Task: estimate the PBEsol result for Ni (space group Fm-3m) (in shear on (110) along [001], other stresses relaxed).
Answer: magnetic moment (per 1-atom cell, at 0% shear strain) 0.62 μB, magnetic moment (per 1-atom cell, at 1.4% shear strain) 0.62 μB, magnetic moment (per 1-atom cell, at 3.5% shear strain) 0.62 μB, magnetic moment (per 1-atom cell, at 7% shear strain) 0.62 μB, magnetic moment (per 1-atom cell, at 10.5% shear strain) 0.62 μB and magnetic moment (per 1-atom cell, at 14% shear strain) 0.62 μB